monoclinic zirconium(IV) oxide (P2₁/c, no. 14), complex of a Ta dopant on a Zr site and a Ca dopant on a Zr site (Ta_Zr–Ca_Zr), charge 0, spin 1/2, about C1 symmetry, nucleus: Zr with 7 O at 2.04 to 2.27 Å, 2.13 Å from the atom with the most spin; DD-PBE0 on HSE06 geometries (remark: this charge is never the stable one; the isotropic part lacks core polarization); axial hyperfine parameter b of ⁹¹Zr (defined by A∥ = a + 2b): 0.54 MHz
bare Au(111), ordered monolayer of the sulfonic acid C8H18O3S (R-SO3H → RSO3* + ½ H2, R = octyl); optB88-vdW on rev-vdW-DF2 geometries (remark: not checked against measurements; without the herringbone reconstruction; a small difference, which magnifies errors); reaction energy per additional molecule as coverage goes from 3.43 to 3.92 nm⁻² (negative if favourable): -1.3 eV; reaction energy per additional molecule as coverage goes from 3.92 to 4.58 nm⁻² (negative if favourable): -1.6 eV
C₂H₆ on the clean Ti-terminated TiN(111) surface, undissociated, 1.08 molecules/nm²; r2SCAN+rVV10 (remark: this method missed its lab check; the slab's magnetism is unchecked; the slab's magnetism is probably much exaggerated; at best metastable, as a reacted form is lower in r2SCAN+rVV10); binding energy to the surface (negative if bound): -0.27 eV
non-crystalline In₂O₃, O atom (of a hydroxyl; neighbours In at 2.23 Å (which has 6 O), In at 2.38 Å (5 O), In at 2.59 Å (5 O); H at 0.986 Å; 0.99 Å from the defect) at interstitial H (charge -1; as a hydroxyl; nearest metals In at 2.5 Å, In at 2.6 Å, In at 2.8 Å, In at 2.9 Å and In at 3.0 Å); HSE06 on r2SCAN geometries (remark: such values missed their lab check; a learned potential made the glass; it may ionize in a larger cell; metals trap two of the electrons, and in HSE06 such forms are almost never as stable as charge +1; includes a lasting rearrangement of the glass); ¹⁷O quadrupole coupling C_Q (eQV_zz/h): -5.11 MHz; η (EFG): 0.48
InP (indium monophosphide) (F4̄3m, no. 216), ordered alloy with Ge on 1 of 8 In sites, cell formula In₇GeP₈, SG F4̄3m, charge 0, tensile axis [111], other σij = 0; RPBE (remark: not checked against measurements; earlier instabilities weren't tested); ideal tensile strength σ_ideal at the first Cauchy stress maximum: 8.68 GPa; engineering tensile strain at peak stress: 16.3 %; change in ideal tensile strength relative to the pure host: -6.6 %
clean AlN(10-10), reaction Ga(CH3)3(g) → Ga(CH3)2* + CH3* (dissociative adsorption; Ga(CH3)2 goes to the N atom and CH3 to the Al atom) at two top atoms that face each other across a trough (bare Al and bare N), 1.23 nm² cell; ωB97M-V//r2SCAN+rVV10 (remark: r2SCAN+rVV10 missed its lab check on barriers; a higher saddle may lie on the way; the saddle covers only a later part of the step; the saddle covers only part of the step; the saddle may be that of another motion); reverse activation energy: 0.46 eV
single Ag atom adsorbed on the Cu(110) surface at a biaxial tensile strain of 1.5%; r2SCAN+rVV10 (remark: not checked against measurements); lowest hopping diffusion barrier: 0.272 eV; second-lowest directional hopping barrier for surface diffusion: 1.054 eV; activation energy for adatom exchange with a surface atom: 0.476 eV
interstitial O in amorphous In-Ga oxide (In:Ga = 1:5), at a site where it rests at charge 0 as a peroxide ion, with O bonded to Ga at 2.00 Å, Ga at 2.09 Å, and O bonded to Ga at 1.87 Å, Ga at 1.99 Å, Fermi level at the conduction band minimum, against ½O2; HSE06 (remark: a learned potential made the glass; not checked against measurements, and a related check on crystals missed; one site in one model; includes a lasting rearrangement of the glass); E_f (q = 0): 1.13 eV
unpassivated germanium (100) in the p(2×2) tilted-dimer structure, surface Ge atom (bonded to 3 Ge, and to C of the adsorbate; 0.6 Å below the adsorbate-free surface's top heavy atom) beside intact adsorbed CF3COOH, adsorption density 0.78 nm⁻²; r2SCAN on r2SCAN+rVV10 geometries; Bader atomic charge q(Ge) in the electronic ground state: 0.28 e; Bader charge on Ge in the core-hole state, including the charge of the hole: -0.04 e
monoclinic (P21/c) ZrO2 with La on 6.25% of the cation sites and compensating vacancies on 1.56% of the O sites, clamped to the polar phase's (001) plane at +2% biaxial strain, in its own lowest orientation, one quasi-random Zr30La2O63 cell; HSE06 on r2SCAN+rVV10 geometries (remark: not checked against measurements); ΔE_HOMO relative to the polar Pca2_1 film, aligned at the anions: 0.05 eV; CBM position referenced to the CBM of the polar Pca21 film, using anion alignment: 0.17 eV
the reaction Pt(CH3)F5* + H* → PtF5* + CH4* on Pt(111); RPBE//rev-vdW-DF2 (remark: this method puts whole depositions too far uphill); surface reaction energy ΔE, each adsorbate in its own cell: 0.21 eV
a Si vacancy with added 2 H near the interface of nitrided SiO2 on 4H-SiC(11-20), 2.2 Å into the 4H-SiC from interface 1; r2SCAN (remark: one site in one model; one charge is only metastable; a broken-symmetry spin state; the same calculation in HSE06 missed its lab check); position of the +1/0 charge transition level relative to the valence-band maximum of 4H-SiC: -0.05 eV
cleavage of the Ga–N bond by H₃PO₄ in water for the GaCl₂(H₂O)-NHGa(OH)₂(H₂O) cluster model of GaN, 3 additional explicit H₂O, etchant at 1 mol L⁻¹, path starting with binding of the new group at the metal center; ωB97M-V/SMD//B3LYP-D4 (remark: this method missed its lab check; the metal has fewer neighbors than in many solids, so may react far more easily than its film; the metal may hold too few waters; ωB97M-V's barriers on metals are below measured ones; forms with a further bridge, which can be much lower, were left out); gas-phase electronic contribution to the activation free energy at 25 °C: 7.3 kJ mol⁻¹; continuum solvation contribution to the Gibbs energy of activation at 25 °C: 56.9 kJ mol⁻¹; ΔZPE‡ at 25 °C: -6.1 kJ mol⁻¹; thermal enthalpy part of the Gibbs energy barrier at 25 °C: -0.6 kJ mol⁻¹; −TΔ‡S (25 °C): 1.2 kJ mol⁻¹
CoCp2 adsorbed on fluorinated anatase TiO2(101), with 5.2 terminal F and 5.2 bridging F per nm², undissociated, 0.86 molecules/nm²; r2SCAN+rVV10 (remark: a self-trapped state could be lower; the gap nearly closes, so it's sensitive to the cell and method); Bader charge on the adsorbate (net, positive for electron loss): 0.98 e; E_vac(after adsorption) − E_vac(before adsorption): -3.50 eV; magnitude of the net Hirshfeld spin moment on the adsorbate: 0.00 μB
amorphous GaZnO_x (Ga/Zn = 1/5), metal with a share of the trapped electrons at an O vacancy (charge 0); LAK ΔSCF on r2SCAN geometries (remark: not checked against measurements; a learned potential made the glass; some sites include a lasting rearrangement of the glass); Zn 2p BE shift vs. the defect-free film's Zn mean (average of 34 Zn sites): 0.08 eV; Zn 2p XPS binding-energy shift from the element's average in the defect-free film (lowest of 34 sites occupied by Zn): -0.67 eV; ΔBE(Zn 2p) relative to the Zn mean in the defect-free film (max of 34 Zn sites): 0.77 eV; 1-sigma scatter of the Zn 2p core-electron binding energy shift (ΔCEBE) across 34 sites where the atom concerned is zinc: 0.40 eV; Zn 2p core-level shift (CLS) averaged over the 6 sites with 2 O as bonded neighbours and referenced to the mean Zn binding energy in the defect-free film: 0.53 eV; Zn 2p core-level shift (CLS) averaged over the 28 sites with 3 O as bonded neighbours and referenced to the mean Zn binding energy in the defect-free film: -0.02 eV
B(CH₃)₃ + HBr → BBr(CH₃)₂ + CH₄ protolysis transition state in the gas phase, S = 0 pathway; ωB97X-D3(BJ); breaking B–C bond length: 1.72 Å; Mayer bond order for the B-C bond being cleaved: 0.82; breaking H–Br bond length: 1.68 Å; Mayer bond order for the H-Br bond being cleaved: 0.48; incipient B–Br bond distance: 2.42 Å; Mayer bond order of the forming B-Br bond: 0.52
gas-phase reaction Hf(MeCp)2(CH3)2 + SiH3OSiOSiH3 → Hf(Si(CH3)(OSiH3)2)(MeCp)2(CH3), second reactant: a molecular model of a twofold Si, which is a silylene; surface modeled: silica; PBE0-D3(BJ)//ωB97X-D3(BJ) (remark: not checked against measurements); enthalpy of reaction at 298 K: -187.6 kJ mol⁻¹
alpha-Al2O3 (R-3c), Hf on Al's site next to interstitial H, charge +1, spin 1/2, about C1 symmetry, nucleus: O with 3 Al at 1.86 to 1.99 Å, 1 Hf at 2.00 Å and 1 H at 2.10 Å, 2.1 Å from the atom with the most spin, mean of 2 alike; r2SCAN on HSE06 geometries (remark: this charge is never the stable one); integrated spin magnetization in the atom's Voronoi volume: 0.041 electrons
isolated Na adatom on Rh(111); RPBE (remark: the same calculation in r2SCAN+rVV10 missed its lab check on barriers); lowest hopping diffusion barrier: 0.014 eV
rearranged form of bare β-Si3N4(0001), after adsorbing 4.0 Cl per nm², reaction HCl(g) → Cl(surface) + 1/2 H2(g), 1.50 nm² cell; RPBE//r2SCAN+rVV10 (remark: not checked against measurements; a rebuilt layer, which a real surface needn't reach; its edge-sharing tetrahedra may be unusually reactive); ΔEr averaged over coverage from 0 to this value: -1.02 eV
diamond cubic elemental silicon (Fd3̄m, no. 227), complex of a Cu interstitial and Sn at a substitutional site (Cuᵢ–Sn_Si), total magnetic moment 0 μB for q = +1 and 1 μB for q = 0; r2SCAN (remark: depends on the cell's size); offset ΔQ of the potential energy curve minima for charge states +1 and 0: 0.26 amu^½ Å; largest shift in atomic position between the relaxed +1 and 0 charge states: 0.01 Å
Ga7AlAs8 (F-43m), interstitial Au, an ordered alloy; DD-RSH-CAM (remark: a lower state may be missing; this method missed its lab check); max. stable charge state q: 1 e; lowest stable defect charge state: -1 e
unpassivated tetragonal W₂N(001) slab with the β-Mo₂N structure, ordered monolayer of the carboxylic acid C19H38O2 (R-COOH → RCOO* + ½ H2, R = octadecyl); rev-vdW-DF2 (remark: this kind of calculation missed its lab check); most favorable packing density by energy per molecule (3.64 or 5.46): 5.46 molecules/nm²
amorphous In-Ga oxide (In:Ga = 1:2), O atom (bonded to 1 In and 2 Ga; 3.14 Å from the defect) at interstitial H (charge +1; as a hydroxyl; nearest metals Ga at 2.6 Å, Ga at 2.6 Å, Ga at 2.7 Å, Ga at 3.1 Å and In at 3.3 Å); r2SCAN (remark: such values missed their lab check; a learned potential made the glass; includes a lasting rearrangement of the glass); ¹⁷O quadrupole coupling C_Q (eQV_zz/h): 4.67 MHz; η (EFG): 0.28
reaction CpZrCl3* + AlCl₃* → CpZrCl2* + AlCl₄* on the Al-terminated ZrAl₃(110) surface (D0_23 structure); harmonic transition-state theory on r2SCAN+rVV10//rev-vdW-DF2 (remark: the same calculation in rev-vdW-DF2 missed its lab check on barriers; further bonds break past the saddle); log10 of the site-normalized forward rate constant in s⁻¹ at unit coverages, 200 °C: 6.4; log10 of the site-normalized forward rate constant in s⁻¹ at unit coverages, 300 °C: 7.4; log10 of the site-normalized forward rate constant in s⁻¹ at unit coverages, 400 °C: 8.1; log₁₀(k_−1/s⁻¹), reverse step, per site with θ = 1 for each reacting adsorbate, T = 300 °C: 6.9
non-crystalline Ga₂O₃, Ga atom (bonded to 4 O; 2.66 Å from the defect) at interstitial H (charge -1; as H on metal; nearest metals Ga at 1.6 Å, Ga at 2.0 Å, Ga at 2.7 Å, Ga at 2.9 Å and Ga at 2.9 Å); LAK on r2SCAN geometries (remark: such values missed their lab check; a learned potential made the glass; usually not the lowest form at this charge); nuclear quadrupole coupling constant C_Q of ⁷¹Ga: 20.9 MHz
amorphous oxide with a metal composition of In:Ga:Zn = 2:3:1, 13 O atoms (those within 4 Å of the defect) at an O vacancy (charge 0; the missing O was bonded to 1 In, 1 Ga and 1 Zn; nearest metals In at 1.8 Å, Ga at 2.0 Å, Zn at 2.2 Å, In at 3.3 Å and In at 3.5 Å); r2SCAN (remark: not checked against measurements; a learned potential made the glass; includes a lasting rearrangement of the glass); average initial-state O 1s core-level binding energy shift relative to the same atoms in the defect-free structure: -0.15 eV
the reaction CHCC* → CCC* + H* on Al/Cu-terminated θ-CuAl2(101); optB88-vdW//rev-vdW-DF2 (remark: the same calculation in rev-vdW-DF2 missed its lab check; the surface itself rearranges); forward activation barrier from the adsorbed reactant: 1.66 eV
short-circuited MoN/wz-Al₀.₈₆Sc₀.₁₄N/MoN heterostructure (N-terminated electrodes, all layers (0001)-oriented), t = 8 cation planes, ordered alloy with the scarcer cation in zigzag chains, MoN (NiAs structure) with in-plane lattice set to the film's, abrupt interfaces, single ferroelectric domain, plane index counted from the interface P is directed away from; r2SCAN+rVV10 (remark: not checked against measurements; an electrode reconstructed); avg. cation Bader charge, cation plane no. 7: 2.32 e; avg. cation Bader charge, cation plane no. 8: 2.34 e
monoclinic hafnium(IV) oxide (P2₁/c, no. 14), complex of a H interstitial and an In dopant on a Hf site (Hᵢ–In_Hf), charge -1, spin 1/2, about C1 symmetry, nucleus: Hf with 7 O at 2.05 to 2.23 Å, 3.35 Å from the atom with the most spin; HSE06 (remark: hardly checked against measurements for such a metal; this charge is never the stable one; the orbital term is left out, and may be large; the isotropic part lacks core polarization); ¹⁷⁷Hf principal hyperfine coupling constant (smallest in magnitude): 16.2 MHz; intermediate-magnitude principal value of the ¹⁷⁷Hf hyperfine tensor: 18.8 MHz; ¹⁷⁷Hf principal hyperfine coupling constant (largest in magnitude): 19.0 MHz
beta-carborundum, Pt dopant on a Si site (Pt_Si), total magnetic moment 2 μB for q = 0 and 3 μB for q = -1; r2SCAN (remark: the spin is unsure; such values missed their lab check); E(q = 0, Req of q = -1) − E(q = 0, Req of q = 0): 0.25 eV; S (q = 0, from the q = -1 geometry): 3.8; effective phonon energy ħΩ in charge state 0, along the 0/-1 configuration coordinate: 54 meV; E(q = -1, Req of q = 0) − E(q = -1, Req of q = -1): 0.27 eV; S (q = -1, from the q = 0 geometry): 3.9; effective phonon energy ħΩ in charge state -1, along the 0/-1 configuration coordinate: 57 meV
N_O point defect close to the interface of amorphous Al₂O₃ on amorphous InGaZnO₄, a-InGaZnO₄ side, 1.8 Å from interface 2, local coordination 2 In + 2 Zn; HSE06 (remark: one site in one model); spin-only total magnetic moment of the supercell, charge state 0: 1 μB; closest-neighbor bond length of the N atom, to Zn, charge state 0: 1.887 Å; intrinsic atomic orbital (IAO) partial charge of N in charge state 0: -1.05 e; highest Hirshfeld atomic spin density, on N, q = 0: 0.74 μB